{"compound": "Ba2PdAg3Sb4 (barium palladium silver antimonide)", "space_group": "P-4m2", "method": "r2SCAN+rVV10", "Ba 5d partial density of states at the Fermi level per eV per Ba atom": 0.34, "Pd 4d partial density of states at the Fermi level per eV per Pd atom": 0.52, "Ag 4d partial density of states at the Fermi level per eV per Ag atom": 0.097, "Sb 5s partial density of states at the Fermi level per eV per Sb atom": 0.038, "Sb 5p partial density of states at the Fermi level per eV per Sb atom": 0.62}
{"compound": "Ni8Al intermetallic", "space_group": "I4/mmm", "method": "r²SCAN", "Ni 3d partial density of states at the Fermi level per eV per Ni atom": 0.85, "Al 3p partial density of states at the Fermi level per eV per Al atom": 0.16}
{"compound": "Mn4Ga11 intermetallic", "space_group": "P-1", "method": "r²SCAN", "Mn 3d partial density of states at the Fermi level per eV per Mn atom": 0.57, "Ga 4s partial density of states at the Fermi level per eV per Ga atom": 0.053, "Ga 4p partial density of states at the Fermi level per eV per Ga atom": 0.19}
{"compound": "YTe (yttrium telluride)", "space_group": "P6_3/mmc", "method": "r2SCAN+rVV10", "Y 4d partial density of states at the Fermi level per eV per Y atom": 0.68, "Te 5s partial density of states at the Fermi level per eV per Te atom": 0.005, "Te 5p partial density of states at the Fermi level per eV per Te atom": 0.044}
{"compound": "Pd8Sn2Se (palladium tin selenide)", "space_group": "C2/m", "method": "r²SCAN", "Pd 4d partial density of states at the Fermi level per eV per Pd atom": 0.30, "Sn 5s partial density of states at the Fermi level per eV per Sn atom": 0.061, "Sn 5p partial density of states at the Fermi level per eV per Sn atom": 0.42, "Se 4p partial density of states at the Fermi level per eV per Se atom": 0.37}
{"compound": "Y4ZnIn3 intermetallic", "space_group": "P4/mmm", "method": "r²SCAN", "Y 4d partial density of states at the Fermi level per eV per Y atom": 0.77, "Zn 3d partial density of states at the Fermi level per eV per Zn atom": 0.014, "In 5s partial density of states at the Fermi level per eV per In atom": 0.031, "In 5p partial density of states at the Fermi level per eV per In atom": 0.16}
{"compound": "Bi3Ag4GeTe8", "space_group": "R-3m", "method": "r2SCAN+rVV10", "Ag 4d partial density of states at the Fermi level per eV per Ag atom": 0.084, "Bi 6s partial density of states at the Fermi level per eV per Bi atom": 0.063, "Bi 6p partial density of states at the Fermi level per eV per Bi atom": 0.043, "Ge 4s partial density of states at the Fermi level per eV per Ge atom": 0.22, "Ge 4p partial density of states at the Fermi level per eV per Ge atom": 0.046, "Te 5s partial density of states at the Fermi level per eV per Te atom": 0.005}
{"compound": "Sr2PtCu3Sb4 (strontium platinum copper antimonide)", "space_group": "P-4m2", "method": "r²SCAN", "Sr 4d partial density of states at the Fermi level per eV per Sr atom": 0.25, "Pt 5d partial density of states at the Fermi level per eV per Pt atom": 0.43, "Cu 3d partial density of states at the Fermi level per eV per Cu atom": 0.13, "Sb 5s partial density of states at the Fermi level per eV per Sb atom": 0.035, "Sb 5p partial density of states at the Fermi level per eV per Sb atom": 0.47}
{"compound": "TaNb5Te12 (tantalum niobium telluride)", "space_group": "C2/m", "method": "r2SCAN+rVV10", "Ta 5d partial density of states at the Fermi level per eV per Ta atom": 0.99, "Nb 4d partial density of states at the Fermi level per eV per Nb atom": 1.20, "Te 5s partial density of states at the Fermi level per eV per Te atom": 0.009, "Te 5p partial density of states at the Fermi level per eV per Te atom": 0.24}
{"compound": "MgTiRh2", "space_group": "P4/mmm", "method": "r²SCAN", "Ti 3d partial density of states at the Fermi level per eV per Ti atom": 0.26, "Rh 4d partial density of states at the Fermi level per eV per Rh atom": 0.19}
{"compound": "LaPd3Sn2 intermetallic", "space_group": "C2/m", "method": "r²SCAN", "La 5d partial density of states at the Fermi level per eV per La atom": 0.67, "La 4f partial density of states at the Fermi level per eV per La atom": 0.087, "Pd 4d partial density of states at the Fermi level per eV per Pd atom": 0.27, "Sn 5s partial density of states at the Fermi level per eV per Sn atom": 0.037, "Sn 5p partial density of states at the Fermi level per eV per Sn atom": 0.52}
{"compound": "Mg3Rh2Pt intermetallic", "space_group": "Cmmm", "method": "r²SCAN", "Rh 4d partial density of states at the Fermi level per eV per Rh atom": 0.54, "Pt 5d partial density of states at the Fermi level per eV per Pt atom": 0.29}